PBE gives As-site Se (Se(As)) in Al2GaPAs2 [I-4m2, #119] (25% Se) a lattice constant a of 4.001 Å, a lattice constant c of 17.16 Å, a mean distance from the doped site to its 4 nearest neighbours of 2.575 Å and a change in volume per atom of 1.014 %.

r2SCAN predicts that Cd-site Mn (Mn(Cd)) (next to 3 S and 1 Se) in HgCd2S2Se [P3m1, #156] (1 in 8) has a lattice constant a of 4.215 Å, a lattice constant c of 10.34 Å, a mean distance from the doped site to its 4 nearest neighbours of 2.479 Å and a change in volume per atom of -1.256 %.

r2SCAN gives Sr-site K (K(Sr)) in NbTiSr2O6 [I4/m, #87] (1 in 6) a lattice constant a of 5.610 Å, a lattice constant c of 7.950 Å, a mean distance from the doped site to its 12 nearest neighbours of 2.842 Å and a change in volume per atom of -0.373 %.

PBE predicts that a sheet of Zr2S2SeTe has a lattice constant a of 3.781 Å, a lattice constant b of 6.558 Å and a height between the outermost atoms of 3.295 Å.

PBE predicts that As substituting for Ge (site 3 of 3) in Ge3Si5 [Pm] (16.7% As) has a lattice constant a of 6.856 Å, a lattice constant b of 3.931 Å, a lattice constant c of 6.810 Å, a mean distance from the doped site to its 4 nearest neighbours of 2.484 Å and a change in volume per atom of -0.035 %.

PBEsol predicts that spinel Rh2ZnO4 has a lattice constant a of 8.496 Å, a density of 7.260 g/cm³, a mean distance to the nearest neighbour of 2.008 Å and a mean distance from Zn to its 4 nearest neighbours of 1.997 Å. In the lab, it shows a = 8.506 Å (spinel, single crystal, X-ray diffraction).

PBEsol predicts that AlIn4P4As [R3m, #160] has a lattice constant a of 4.127 Å, a lattice constant c of 50.61 Å, a density of 4.573 g/cm³, a mean distance to the nearest neighbour of 2.500 Å and a shortest distance between two atoms of 2.360 Å.

r2SCAN gives As substituting for Si (site 1 of 10) in GeSi5 [Cm] (1 in 30) a lattice constant a of 10.75 Å, a lattice constant b of 3.898 Å, a lattice constant c of 12.66 Å, a mean distance from the doped site to its 4 nearest neighbours of 2.441 Å and a change in volume per atom of 0.293 %.

PBEsol predicts that Zn-site In (In(Zn)) in ordered Mg0.75Zn0.25O [Pmm2, #25] (under +0.75% of biaxial strain in the (010) plane ({0001} on the underlying hexagonal axes), 1 in 4) has a lattice constant a of 3.518 Å, a lattice constant b of 4.292 Å, a lattice constant c of 6.070 Å, a mean distance from the doped site to its 5 nearest neighbours of 2.147 Å and a change in volume per atom of 2.005 %.

PBEsol predicts that Ge substituting for Al (4-fold site) in RuCuAl4 [R-3m] (1 in 16) has a lattice constant a of 4.077 Å, a lattice constant c of 20.24 Å, a mean distance from the doped site to its 4 nearest neighbours of 2.480 Å and a change in volume per atom of -0.334 %.

PBE predicts that ordered Mg0.5Zn0.5O [P3m1, #156] has a lattice constant a of 3.300 Å and a lattice constant c of 5.208 Å.

PBE gives Te-site Ta (Ta(Te)) in LiCsTeO4 [I-4, #82] (1 in 4) a lattice constant a of 6.054 Å, a lattice constant c of 8.252 Å, a mean distance from the doped site to its 4 nearest neighbours of 1.867 Å and a change in volume per atom of 1.182 %.

r2SCAN gives Ge-site Ga (Ga(Ge)) (site 6 of 7) in ordered Sn0.125Ge0.875 [R3m, #160] (1 in 28) a lattice constant a of 4.088 Å, a lattice constant c of 40.30 Å, a mean distance from the doped site to its 4 nearest neighbours of 2.451 Å and a change in volume per atom of -0.208 %.

PBEsol predicts that LaLuB8 [Pmc21, #26] has a lattice constant a of 4.049 Å, a lattice constant b of 7.124 Å, a lattice constant c of 7.128 Å, a density of 6.467 g/cm³, a mean distance to the nearest neighbour of 1.905 Å and a mean distance from La to its 18 nearest neighbours of 2.852 Å.

PBEsol predicts that O-site N (N(O)) (next to 3 In and 1 Mg) in MgGaInO4 [R3m, #160] (25% N) has a lattice constant a of 3.330 Å, a lattice constant c of 26.19 Å, a mean distance from the doped site to its 4 nearest neighbours of 2.203 Å and a change in volume per atom of 2.947 %.

PBE predicts that a sheet of RhTaTe4 has a lattice constant a of 3.781 Å, a lattice constant b of 12.65 Å, a mean distance to the nearest neighbour of 2.706 Å, a height between the outermost atoms of 4.014 Å and a mean distance from Te to its 3 nearest neighbours of 2.754 Å.